According to r2SCAN+U+rVV10, Rb₂MoI₂Cl₄ [I4/mmm, #139] has an ab-plane hole mass of 3.4 m₀ and a hole effective mass along the c axis of 1.3 m₀.